DFT results

Q: What does DFT-r2SCAN give for the Pd-Cu compound PdCu₈ in I4/mmm, No. 139?
A: The volume is 11.9 Å3/atom.

Q: What does DFT-r2SCAN give for GaIn₄AsP₄ in R3m, No. 160?
A: The orientationally averaged effective hole mass (harmonic average) is 0.152 m_e.

Q: What does HSE12s give for strontium zirconium selenide in Pnma, No. 62 (uniaxial [001] strain of +0.5%)?
A: The theoretical band-gap energy is 0.86 eV.

Q: What does DFT-PBEsol give for manganese niobium boride (Mn₂NbB₄) in Immm, No. 71?
A: The magnetization M is 0.55 μB/atom.

Task: estimate the DFT (LDA) result for the Ca-Co-Au compound Ca₂CoAu₃ in C2/m, No. 12.
Answer: magnetization M 0.00 μB/atom

Q: What does DFT-PBEsol give for Sn₆GeSi₅ in P3m1, No. 156?
A: The volume is 27.0 Å3/atom.

Task: estimate the CHGNet 0.3.0 (machine-learned potential) result for Ni3Zn in I4/mmm.
Answer: incompressibility 150 GPa

Task: estimate the DFT-PBEsol result for barium hexafluorostannate in Fm-3m, No. 225 (-0.8% biaxial strain parallel to (111)).
Answer: volume 23.4 Å3/atom

Q: What does DFT-r2SCAN give for the Nb-Ru-Co compound Nb₂Ru₃Co in R-3m, No. 166?
A: The volume is 14.7 Å3/atom.

Q: What does LAK give for Ga2Al2N3P in R3m?
A: The density of states within about 0.2 eV of the Fermi energy is 0.055 states/eV per atom.

Q: What does DFT-r2SCAN give for 2H-LiTaS2 in P63/mmc (-1% uniaxial strain along [1-100])?
A: The orientationally averaged effective hole mass (harmonic average) is 0.567 m_e, the E_strain is 1.060 meV per atom and the uniaxial stress σ (positive in tension) is -2.086 GPa.

Task: estimate the HSE06+D3 result for Ga₇AlTeSe₇ in P3m1, No. 156 (uniaxial [1-100] strain of -0.5%).
Answer: theoretical band-gap energy 1.50 eV

Q: What does r²SCAN+rVV10 give for InSbS₂ in R3m, No. 160 (+0.75% biaxial strain parallel to (0001))?
A: The strain component in the direction normal to (0001) is -0.804 %.

Q: What does PBEsol+DMFT give for the Co-Cu-Au compound Co₂Cu₃Au₃ in P2/m, No. 10?
A: The largest persistent d-electron local moment in the paramagnet is 1.511 μ_B, the maximum instantaneous local moment of a d shell is 1.823 μ_B and the mass enhancement factor is 5.030.

Q: What does MACE-MPA-0 (machine-learned potential) give for the Mg-Lu-In compound Mg₂Lu₃In in Cmmm, No. 65?
A: The G_H is 23.93 GPa, the VRH-averaged elastic modulus E is 62.09 GPa, the Voigt-Reuss-Hill Poisson ratio ν_VRH is 0.297, the longitudinal acoustic velocity (polycrystalline average) is 3.341 km s⁻¹, the transverse elastic wave velocity in the polycrystal is 1.793 km s⁻¹ and the Debye temperature (elastic) is 202.3 K.

Q: What does DFT-r2SCAN give for CuBS₂ in P2₁, No. 4 (uniaxial [001] strain of +1.5%, laterally clamped)?
A: The electron band mass is 0.89 m_e.